InGaP$_2$ (space group P3m1, trigonal), (11-20) slab, thickness t = 4.0 Å by r²SCAN => computed min. direct gap 2.262 eV; vs lab value: bulk Ga0.5In0.5P (alloy, F-43m): band gap 1.9 eV (298 K, direct, random alloy (disordered Ga/In))
RbKBrI (space group P4/mmm), neutral I vacancy, 32-atom cell by GGA-PBEsol => computed maximum gap around the Fermi energy 3.199 eV, computed HOMO-LUMO gap 0.114 eV
TiSnSe (space group P3m1, trigonal) by LDA (remark: doubtful: it includes the strain energy of another functional's geometry) => formation energy from the elements -0.62 eV atom⁻¹
Al$_6$AsP$_2$Sb$_3$ (space group Cm, monoclinic), silicon atom occupying an arsenic lattice site (Si$_{As}$), site fraction 1/4 by GGA-PBE => lattice parameter a 7.202 angstrom, lattice parameter b 12.42 angstrom, c-axis length 7.287 angstrom, average bond length at the dopant site (4 nearest neighbors) 2.466 angstrom, per-atom volume change ΔV/V$_0$ -0.298 %
GeSi$_2$O$_6$ (space group C2, monoclinic), nitrogen atom occupying an oxygen lattice site (N$_{O}$) (site 2 of 3), x_N = 4.17% by HSE06@PBE => computed HOMO-LUMO gap 3.103 eV, net μ$_{spin}$ per cell 1 μ_B, maximum spin magnetic moment on a single atom 0.294 μ_B
PtTe (space group R-3m, rhombohedral), neutral tellurium vacancy (V$_{Te}$), 28-atom supercell at -1% equibiaxial strain parallel to (0001), Te-rich growth conditions by PET-OMAD-S (machine-learned potential) => defect formation enthalpy ΔH$_f$ 2.36 eV
VMoC$_2$ (space group R-3m, rhombohedral) by GGA-PBEsol => lattice parameter a 2.987 angstrom, c-axis length 14.70 angstrom, density 7.497 g cm⁻³, mean nearest-neighbour distance 2.097 angstrom, shortest nearest-neighbor distance 2.078 angstrom
Ag3AsS3 (space group R3c), neutral As interstitial, 28-atom cell, from the pure elements by GGA-PBEsol => defect formation enthalpy ΔH$_f$ 0.92 eV
Hf$_4$Ni$_7$Ge$_6$ (space group Im-3m, cubic), palladium atom occupying a nickel lattice site (Pd$_{Ni}$) (6-fold site), x_Pd = 14.3% by GGA-PBEsol => N(E) within ~0.4 eV of E$_F$ 0.717 states/eV per atom
Ti4BNS2 (space group P-3m1), As substituting for N, 1 in 4 by GGA-PBEsol => substitution energy E$_{sub}$ 3.45 eV
LaNd$_3$Zr$_4$O$_{14}$ (space group R-3m, rhombohedral) by MACE-MPA-0 (machine-learned potential) => transverse sound velocity v$_t$ of the polycrystalline aggregate 3.735 km s⁻¹, Debye characteristic temperature from elastic data 509.6 K
GaAlN$_2$ (space group P3m1, trigonal), neutral aluminum vacancy (V$_{Al}$), 36-atom supercell by revPBE+D3 (remark: doubtful) => net μ$_{spin}$ per cell 3 μ_B